DFT results

Compound  System  Method  Remark  Lowest segregation energy relative to the same kind of site in bulk CuAl₂ (negative if bound) [eV]
Co substituting for Cu at the (211) twin boundary in θ-CuAl2  solute concentration per unit boundary area: 1.36 nm⁻²  DFT-PBEsol  not checked against measurements; may include another fault beside the boundary  -0.29